{"formula": "rhombohedral CeCmO4", "sg": "R-3m, no. 166", "xc": "DFT-r2SCAN", "volume per atom [Å³ per atom]": 13.3}
{"formula": "MgIn2SiP4", "sg": "I-42m", "xc": "DFT-r2SCAN", "volume per atom [Å³ per atom]": 23.2}